Calculated properties

| Crystal | Space group | System | Method | Result |
|---|---|---|---|---|
| rhombohedral Zn8VZr3 | R3m, No. 160 | - | r²SCAN | ρλ along the worst axis 34.5 ×10⁻¹⁶ Ω m²; spin polarization of the current -34 % |
| Na2Mg2Fe2(SO4)3(SeO4)3 | R3 | - | r²SCAN+U | ΔE_f -1.63 eV per atom |
| orthorhombic K2C3O3N3H | Cmcm, No. 63 | - | r²SCAN | 3p orbital population per K atom (occupied states) 6.0; band center ε_3p − E_VBM of occupied K states -11.48 eV; 2p orbital population per C atom (occupied states) 1.8; band center ε_2p − E_VBM of occupied C states -6.03 eV; 2p orbital population per O atom (occupied states) 4.8; band center ε_2p − E_VBM of occupied O states -2.48 eV |
| orthorhombic Ga4Cu5Mg2 | Fmmm, No. 69 | - | r²SCAN | volume per atom 15.8 Å^3/atom |
| monoclinic CrIn2GeSe6 | C2/c, No. 15 | - | r²SCAN+rVV10 | magnitude of C_Q(Cr) 3.49 MHz; highest nuclear quadrupole resonance frequency of chromium 1.97 MHz; principal EFG component V_zz at the Ge site -4.04 ×10²¹ V/m²; quadrupole asymmetry parameter for germanium 0.10; magnitude of C_Q(Ge) 19.1 MHz; highest nuclear quadrupole resonance frequency of germanium 3.19 MHz |
| La2Ni6AlSi | C2/m | - | r²SCAN | N(E_F) 0.65 per eV per atom |
| monoclinic Ir3SrP2 | C2/m, No. 12 | - | r²SCAN | 5d orbital population per Ir atom (occupied states) 8.0; occupied Ir 5d band center relative to the Fermi level -3.20 eV; 3p orbital population per P atom (occupied states) 3.6; occupied P 3p band center relative to the Fermi level -5.23 eV |
| orthorhombic AlIn5Sr6 | Cmmm, No. 65 | - | r²SCAN | computed bandgap energy 0.00 eV |
| orthorhombic Zr4Sc | Imma, No. 74 | - | r²SCAN | plasma frequency 2.79 eV; root mean square (RMS) electron velocity on the Fermi surface 2.92 ×10⁵ m/s; bulk resistivity × electron mean free path 21.0 ×10⁻¹⁶ Ω m²; lowest plasma frequency ω_p 1.79 eV; largest principal value of ω_p 3.52 eV; ρ_0λ along the best axis 14.2 ×10⁻¹⁶ Ω m² |
| orthorhombic InZnAgZr | Pmmm, No. 47 | - | r²SCAN | principal EFG component V_zz at the Zr site -0.85 ×10²¹ V/m²; quadrupole asymmetry parameter for zirconium 0.39; magnitude of C_Q(Zr) 3.62 MHz; highest nuclear quadrupole resonance frequency of zirconium 1.06 MHz; principal EFG component V_zz at the Ag site 5.82 ×10²¹ V/m²; quadrupole asymmetry parameter for silver 0.24 |
| tetragonal Pt5ZrMg4 | P4/mmm, No. 123 | - | r²SCAN | volume per atom 16.0 Å^3/atom |
| orthorhombic Ga2CuNi | Pnma, No. 62 | - | r²SCAN | magnitude of C_Q(Cu) 11.4 MHz; highest nuclear quadrupole resonance frequency of copper 6.26 MHz |
| BaCu2AlSe4 | I222 | - | r²SCAN+rVV10 | mean Bader effective charge Q_B of Ba 1.46 e; mean Bader effective charge Q_B of Cu 0.43 e; mean Bader effective charge Q_B of Al 2.23 e; mean Bader effective charge Q_B of Se -1.14 e |
| Sr5O(PO4)3 | P63/m | - | r²SCAN | average atomic basin volume of strontium from Bader analysis 16.7 Å^3; average atomic basin volume of phosphorus from Bader analysis 2.8 Å^3; average atomic basin volume of oxygen from Bader analysis 16.2 Å^3 |
| orthorhombic NiLuB4 | Pbam, No. 55 | - | r²SCAN | plasma frequency 3.35 eV; root mean square (RMS) electron velocity on the Fermi surface 3.75 ×10⁵ m/s; bulk resistivity × electron mean free path 17.7 ×10⁻¹⁶ Ω m²; lowest plasma frequency ω_p 2.26 eV; largest principal value of ω_p 4.36 eV; ρ_0λ along the best axis 10.8 ×10⁻¹⁶ Ω m² |
| trigonal PdPrI | P-3m1, No. 164 | - | r²SCAN+rVV10 shifted to the HSE06 gap | long-wavelength limit of the optical refractive index n_∞ 3.93; ε_∞ 15.4; n at 589 nm 2.55; Δn (long-wavelength limit) 1.082; birefringence Δn at 589 nm 0.084; absorption threshold for vertical transitions at α = 1 μm⁻¹ 0.88 eV |
| tetragonal Ni9MnSb2 | P4/mmm, No. 123 | - | r²SCAN | mean Bader effective charge Q_B of Mn 0.70 e; mean Bader effective charge Q_B of Ni -0.15 e; mean Bader effective charge Q_B of Sb 0.32 e |
| monoclinic Sn2Ga2Ca3 | C2/m, No. 12 | 119Sn Mössbauer parameters | r²SCAN | Sn Mössbauer shift δ (w.r.t. CaSnO3 or SnO2) 2.01 mm/s; ΔE_Q(Sn) -1.25 mm/s; principal EFG component V_zz at the Sn site 14.8 ×10²¹ V/m²; quadrupole asymmetry parameter for tin 0.33 |
| orthorhombic RuVP | Pnma, No. 62 | - | HSE06 | computed bandgap energy 0.00 eV |
| orthorhombic Sn3Ga13 | Amm2, No. 38 | - | r²SCAN | volume per atom 20.3 Å^3/atom |
| hexagonal Rh2SbTe | P-6m2, No. 187 | - | r²SCAN | ρλ along the worst axis 12.1 ×10⁻¹⁶ Ω m² |
| monoclinic EuVP2O8 | C2/m, No. 12 | - | r²SCAN+U | volume magnetization μ_0M 0.63 T; spin polarization at the Fermi level 100 % |
| tetragonal Zn3Pd4La2Ge | P-4m2, No. 115 | - | r²SCAN | ΔE_f -0.72 eV per atom |
| tetragonal RhFeZrSi2 | I-4m2, No. 119 | - | r²SCAN | 4d orbital population per Zr atom (occupied states) 3.0; occupied Zr 4d band center relative to the Fermi level -2.54 eV; 3d orbital population per Fe atom (occupied states) 6.9; occupied Fe 3d band center relative to the Fermi level -2.21 eV; 4d orbital population per Rh atom (occupied states) 8.4; occupied Rh 4d band center relative to the Fermi level -3.59 eV |